{"compound": "AlGaSeTe2 monolayer of the α-In2Se3 structure type, stacked Te-Al-Se-Ga-Te upward from the bottom", "system": "the polar form is the one with its fourfold metal below, in a form with one fourfold metal, as in the polar form, but sheared, on the polar form's lattice", "method": "r2SCAN+rVV10", "remark": "not checked against measurements; the gap closes away from the polar form, so it's sensitive to the k-mesh; the polar form is unstable", "energy relative to the polar form [meV per 5-atom cell]": -3.77}